[PBE] La2CoFeO6 (P4/mmm): formation energy from the elements = -2.29 eV per atom